DFT results

When YAgPo₂ (Imma, No. 74) is calculated with DFT (r2SCAN), the crystal density is 8.153 g/cm3, the average distance from each atom to its closest neighbor is 3.133 Å, the unit-cell edge length a is 8.944 Å, the cell parameter along the b axis is 12.65 Å and the c lattice constant is 8.850 Å.
We ran DFT (r2SCAN) on K₂RbP (P4/mmm, No. 123) (P4/mmm configuration, 67% heteroatomic pairs) and found that its crystal density is 2.232 g/cm3, its average distance from each atom to its closest neighbor is 3.374 Å, its unit-cell edge length a is 8.700 Å and its c lattice constant is 7.653 Å.
We ran DFT-PBEsol on SnNaCl₃ (Cm, No. 8) and found that its crystal density is 2.843 g/cm3, its average distance from each atom to its closest neighbor is 2.715 Å, its unit-cell edge length a is 13.23 Å, its cell parameter along the b axis is 4.058 Å, its c lattice constant is 5.610 Å and its cell angle beta (conventional cell) is 105.8 °.
We ran DFT (r2SCAN) on Ti₃Ta₅ (P4/mmm, No. 123) and found that its crystal density is 12.30 g/cm3, its average distance from each atom to its closest neighbor is 2.828 Å, its unit-cell edge length a is 3.313 Å, its c lattice constant is 12.90 Å and its mean Ti-site bond distance (CN = 8) is 2.855 Å.
We ran DFT (r2SCAN) on AlAu₆Pd (I4/mmm, No. 139) and found that its crystal density is 16.29 g/cm3, its average distance from each atom to its closest neighbor is 2.813 Å, its unit-cell edge length a is 4.016 Å, its c lattice constant is 16.63 Å and its mean Al-site bond distance (CN = 12) is 2.815 Å.
When Pd₂VTa₅ (P4̄m2, No. 115) is calculated with DFT (r2SCAN), the crystal density is 14.44 g/cm3, the average distance from each atom to its closest neighbor is 2.626 Å, the unit-cell edge length a is 5.143 Å, the c lattice constant is 5.079 Å and the mean Pd-site bond distance (CN = 12) is 2.863 Å.
We ran DFT-PBEsol on HfCoMnSi₂ (I4̄m2, No. 119) and found that its crystal density is 8.660 g/cm3, its average distance from each atom to its closest neighbor is 2.361 Å, its unit-cell edge length a is 3.803 Å, its c lattice constant is 9.240 Å and its mean Hf-site bond distance (CN = 16) is 2.962 Å.
We ran DFT (r2SCAN) on MgIrRuNiC (Pmmm) and found that its crystal density is 10.38 g/cm3, its average distance from each atom to its closest neighbor is 2.123 Å, its unit-cell edge length a is 3.797 Å, its cell parameter along the b axis is 4.041 Å, its c lattice constant is 4.048 Å and its mean Ni-site bond distance (CN = 2) is 1.899 Å.
When MgZrIrCo (P4/nmm) is calculated with DFT (r2SCAN), the crystal density is 9.507 g/cm3 and the average distance from each atom to its closest neighbor is 2.725 Å.
When Li₃KS₂ (R3̄m, No. 166) is calculated with DFT (r2SCAN), the crystal density is 1.856 g/cm3, the unit-cell edge length a is 4.088 Å, the c lattice constant is 23.00 Å and the d_avg (Li site to first-shell neighbours) is 2.491 Å.
We ran DFT (r2SCAN) on Ni₅Ru₄ (I4/mmm, No. 139) and found that its crystal density is 10.80 g/cm3, its average distance from each atom to its closest neighbor is 2.537 Å, its unit-cell edge length a is 7.650 Å, its c lattice constant is 3.667 Å and its mean Ni-site bond distance (CN = 12) is 2.561 Å.
When CdTiN2 (P3m1) is calculated with DFT (r2SCAN), the crystal density is 6.468 g/cm3, the average distance from each atom to its closest neighbor is 2.090 Å, the unit-cell edge length a is 3.129 Å, the c lattice constant is 5.703 Å and the mean Cd-site bond distance (CN = 4) is 2.268 Å.
When TiCu3 (Pm-3m) is calculated with DFT (r2SCAN), the crystal density is 7.561 g/cm3, the average distance from each atom to its closest neighbor is 2.646 Å, the unit-cell edge length a is 3.742 Å and the mean Cu-site bond distance (CN = 12) is 2.646 Å.
When InCr₂Hf (P4/mmm, No. 123) is calculated with DFT (r2SCAN) (remark: not the ground state), the crystal density is 9.580 g/cm3, the average distance from each atom to its closest neighbor is 2.818 Å, the unit-cell edge length a is 4.581 Å, the c lattice constant is 3.281 Å and the mean Cr-site bond distance (CN = 12) is 2.958 Å.
We ran rVV10 on CAl₄I₆O (R3m, No. 160) and found that its crystal density is 3.513 g/cm3, its average distance from each atom to its closest neighbor is 2.284 Å, its unit-cell edge length a is 13.40 Å, its c lattice constant is 8.183 Å and its d_avg (I site to first-shell neighbours) is 2.583 Å.
When C₄H₁₂Sn (Pnma, No. 62) is calculated with r2SCAN+D3(BJ), the crystal density is 1.774 g/cm3, the average distance from each atom to its closest neighbor is 1.151 Å, the unit-cell edge length a is 13.27 Å, the cell parameter along the b axis is 7.963 Å, the c lattice constant is 6.334 Å and the mean Sn-site bond distance (CN = 4) is 2.156 Å.
When GaSc₂YC (P4/mmm, No. 123) is calculated with DFT (r2SCAN), the crystal density is 4.432 g/cm3, the average distance from each atom to its closest neighbor is 2.470 Å, the unit-cell edge length a is 4.507 Å, the c lattice constant is 4.807 Å and the mean Ga-site bond distance (CN = 12) is 3.259 Å.
We ran DFT (r2SCAN) on La2Zn5Al3 (P-4m2) and found that its crystal density is 5.718 g/cm3, its average distance from each atom to its closest neighbor is 2.691 Å, its unit-cell edge length a is 4.343 Å, its c lattice constant is 10.56 Å and its d_avg (Al site to first-shell neighbours) is 2.617 Å.
We ran DFT (r2SCAN) on LiHg2InS4 (Pmn21) and found that its crystal density is 5.541 g/cm3, its average distance from each atom to its closest neighbor is 2.475 Å, its unit-cell edge length a is 8.239 Å, its cell parameter along the b axis is 7.072 Å, its c lattice constant is 6.698 Å and its mean Li-site bond distance (CN = 4) is 2.443 Å.
We ran DFT (r2SCAN) on Mo₂TaTiO₆ (R3, No. 146) (remark: doubtful: a missing or small moment may come from starting with too little spin, or none) and found that its crystal density is 7.906 g/cm3, its average distance from each atom to its closest neighbor is 2.049 Å, its unit-cell edge length a is 4.848 Å, its c lattice constant is 16.00 Å and its mean Ta-site bond distance (CN = 6) is 2.106 Å.
When CdScPS (R3m) is calculated with hybrid DFT (HSE06), the crystal density is 3.557 g/cm3, the average distance from each atom to its closest neighbor is 2.505 Å, the unit-cell edge length a is 4.178 Å, the c lattice constant is 20.42 Å and the mean Sc-site bond distance (CN = 4) is 2.528 Å.
When Zn₄Sn₄SeSTe₆ (P1̄, No. 2) is calculated with DFT (r2SCAN), the crystal density is 6.193 g/cm3, the average distance from each atom to its closest neighbor is 2.764 Å, the unit-cell edge length a is 7.381 Å, the cell parameter along the b axis is 8.206 Å, the c lattice constant is 8.491 Å and the mean Zn-site bond distance (CN = 6) is 2.969 Å.
We ran DFT-PBEsol on IrOs₂ (C2/m, No. 12) and found that its crystal density is 22.72 g/cm3, its average distance from each atom to its closest neighbor is 2.673 Å, its unit-cell edge length a is 8.959 Å, its cell parameter along the b axis is 2.699 Å, its c lattice constant is 7.653 Å and its cell angle beta (conventional cell) is 115.2 °.
When Fe6Al2O (Fm-3m) is calculated with DFT-PBEsol, the crystal density is 7.025 g/cm3, the average distance from each atom to its closest neighbor is 2.042 Å, the unit-cell edge length a is 7.262 Å and the d_avg (Fe site to first-shell neighbours) is 1.892 Å.